When the gas-phase reaction Ru(cyclo[CHCHCHCHN])(EtCp) + Si(NH2)4 → Ru(EtCp)(NH2) + Si(NH2)3(cyclo[NCHCHCHCH]) (second reactant: a molecular model of an amino group; surface modeled: silicon nitride) is calculated with PBE0-D3(BJ)//ωB97X-D3(BJ) (remark: not checked against measurements), the relative enthalpy ΔH of the singlet TS in step 2 of 2 at 298 K (separated reactants as zero) is 88.5 kJ/mol.

When the reaction MoOF4 → MoOF3* + F* at a full inhibitor layer of (dimethylamino)trimethylsilane (bound by SiMe3(NMe2) + H* → SiC3H9* + C2H7N; 2.7 per nm²) on a-Al2O3 with an OH site density of 7.2 sites/nm² (supercell area of 1.11 nm²) is calculated with HSE06-D3(BJ)//r²SCAN+rVV10 (remark: not checked against measurements; one patch of a glass that a learned potential made; the slab has a lower form), the ΔE_rxn (separated reactants → adsorbed products) is -0.09 eV.

We ran LAK on r²SCAN geometries on an In atom (bonded to 6 O at 2.05 to 2.49 Å) in non-crystalline In–Ga–Zn oxide with [In]:[Ga]:[Zn] = 1:2:1 (melt-quench model no. 4, without defects) (remark: such values missed their lab check, which had only other elements; a learned potential made the glass) and found that its ¹¹⁵In NQCC (C_Q) is 202 MHz.

When clean C54-TiSi2(001) with adsorbed CH2 (coverage 0.64 × 10¹⁴ cm⁻², molecular state) is calculated with rev-vdW-DF2 (remark: the thin slab distorts; the surface is metastable, as it has a lower form), the minimum C-Si distance between adsorbate C and surface Si is 1.95 Å.